Simulation summary

Compound, Symmetry, Method, Vibrational free energy at 50 K [meV atom⁻¹], Vibrational free energy at 100 K [meV atom⁻¹], Vibrational free energy at 200 K [meV atom⁻¹], Vibrational free energy at 298 K [meV atom⁻¹], Vibrational free energy at 600 K [meV atom⁻¹], Vibrational free energy at 1000 K [meV atom⁻¹]
magnesium orthovanadate, "R-3m, rhombohedral", r2SCAN meta-GGA, 78, 77, 71, 59, -14, -164
LaFeTeO6, "P-31c, trigonal", r2SCAN+U, 67, 66, 56, 40, -47, -218
Cu2CdSnTe3Se, "Cm, monoclinic", r2SCAN+rVV10, 21, 14, -14, -53, -217, -494
CuCo4AlSe8, "F-43m, cubic", r2SCAN meta-GGA, 38, 35, 20, -5, -123, -339